Calculated properties

PBEsol ΔSCF on r2SCAN+rVV10 geometries run on Ru(0001), with a quarter layer of O in hcp hollows (2×2), surface Ru atom (bonded to 9 Ru, and to O and C of the adsorbate; 1.2 Å below the adsorbate-free surface's top heavy atom; one of 2 alike) beside reacted Cr(CO)6 (split into C5CrO5 (on Ru) and CO (on Ru)), coverage 0.99 per nm² (remark: its lab check passed, but had no case like this; other products may be lower) finished: core-level Ru 3d5/2 binding energy (from the Fermi level, calibrated to one measured line) = 279.85 eV, core-level Ru 3d5/2 binding-energy shift (relative to the substrate's own line) = -0.15 eV
RPBE ΔSCF on r2SCAN+rVV10 geometries run on bare RuAl(110) surface, surface Ru atom (bonded to H, 6 Al and 4 Ru; level with the adsorbate-free surface's top heavy atom) beside intact adsorbed SiH3(NiPr2), 1.00 nm⁻² coverage (remark: its lab check passed, but had no case like this; its calibration, in a metal, may not carry over; at best metastable, as a reacted form is lower) finished: core-level Ru 3d5/2 binding energy (from the Fermi level, calibrated to one measured line) = 278.65 eV